Computed values

According to r²SCAN, Sc2CuC2 (scandium copper carbide) in C2/m, monoclinic has a ⟨dNN⟩ (Cu site, 3-fold coordination) of 1.996 Å.